compound  system  method  remark  result
the reaction Ru(MeCp)2* → Ru(MeCp)* + (MeCp)* on Ru(0001) precovered with 7.5 NH per nm²  1.59 nm² cell  optB88-vdW//rev-vdW-DF2  the same calculation in rev-vdW-DF2 missed its lab check on clean surfaces' barriers; the layer has a lower arrangement that the search missed; DFT didn't follow the whole path  activation barrier from the adsorbed reactant 2.20 eV; energy of the transition state relative to the gas-phase reactant 1.06 eV
elementary step RhCl(CO)2* → Rh(CO)2* + Cl* on C2H5-covered Rh(111) with 5.0 preadsorbed C2H5 per nm²  supercell area of 1.01 nm²  optB88-vdW//rev-vdW-DF2  the same calculation in rev-vdW-DF2 missed its lab check on clean surfaces' barriers; the layer rearranges into a higher form than its reference, and a lower one may exist  activation barrier from the adsorbed reactant 0.16 eV
the reaction PtO(MeCp)* → Pt(MeCp)* + O* on Pt(111)  -  r2SCAN+rVV10//rev-vdW-DF2  the same calculation in rev-vdW-DF2 missed its lab check; an adsorbate's ring lies on the surface, and has nearly left its metal  activation barrier from the adsorbed reactant 0.29 eV
dissociation of adsorbed N2O into N2* and O* on Ir(111) bearing 1.9 hexafluoroacetylacetonate per nm²  1.61 nm² cell, hfac: hexafluoroacetylacetonate  optB88-vdW//rev-vdW-DF2  the same calculation in rev-vdW-DF2 missed its lab check on clean surfaces' barriers; the top lies below the separated reactants or products  activation barrier from the adsorbed reactant -0.01 eV; reverse activation barrier from the separately adsorbed products 2.21 eV; energy of the transition state relative to the gas-phase reactant -0.49 eV
SiH3N(CH3)2* → N(CH3)2* + SiH3* on Si-terminated NbSi2(10-12) with 3.9 CH3O nm⁻² preadsorbed  supercell area of 1.53 nm²  rev-vdW-DF2  this method missed its lab check on clean surfaces' barriers; an adsorbed state may be short-lived; only an estimate, as no saddle converged; further bonds break past the saddle  activation barrier from the adsorbed reactant 0.14 eV
reaction Ni(tmeda)Cl2* → NiCl2* + tmeda* on Ni/Si-terminated NiSi(111) precovered with 2.6 Si per nm²  1.54 nm² cell, tmeda: tetramethylethylenediamine  RPBE//rev-vdW-DF2  an adsorbed state may be short-lived; the saddle has no imaginary mode on a rigid slab; the surface itself rearranges; DFT didn't follow the whole path; may be bound too weakly, as this method favours another spin; further bonds break past the saddle  activation barrier from the adsorbed reactant 0.65 eV
reaction Mo((CH3)3CN)2(NH2)* → Mo((CH3)3CN)(NH2)* + (CH3)3CN* on Mo/N-terminated β-Mo2N(001)  -  rev-vdW-DF2  this method missed its lab check; the program warned about an electronic state; only an estimate, as no saddle converged  activation barrier from the adsorbed reactant 0.89 eV
SiH3N(CH3)2* dissociation to N(CH3)2* and SiH3* on the Si-terminated TaSi2(10-12) surface at a precoverage of 17.7 Ta nm⁻²  supercell area of 1.53 nm²  optB88-vdW//rev-vdW-DF2  the same calculation in rev-vdW-DF2 missed its lab check on clean surfaces' barriers; an adsorbed state may be short-lived; it may split as it lands; the layer has a lower arrangement that the search missed; further bonds break past the saddle  activation barrier from the adsorbed reactant 0.25 eV